Al1 Ga1 In1 N3 (P21) was studied in B3LYP, where its theoretical band gap equals 3.51 eV.
pyrite PdSe2 (100) (12.4 Å film) was studied in DFT-PBEsol, where its surface energy equals 0.36 J/m2.
A neutral missing S atom (5-fold site) in hexagonal CuS (36-atom cell) was studied in PBE+D4, where its density of states within about 0.4 eV of the Fermi level equals 0.372 states/eV per atom.
C1 N1 Nb4 (010) (P21/m) (7.8 Å film) was studied in DFT (r2SCAN), where its theoretical band gap equals 0.00 eV.
Within revPBE, B20 RuGe (001) (4.8 Å film) is found to have a work function of 4.37 eV.
Within DFT-PBE, a neutral H interstitial in Al7 Mo1 (Pm-3) (32-atom cell) is found to have a density of states within about 0.4 eV of the Fermi level of 0.270 states/eV per atom.
The (110) surface of TiMoSi4 (F222) (6.1 Å film) was studied in DFT-PBE, where its work function equals 4.25 eV.
Within GLLB-SC, the (110) surface of GaAlAs2 (Pmn21) (3.6 Å film) is found to have a theoretical band gap of 0.75 eV.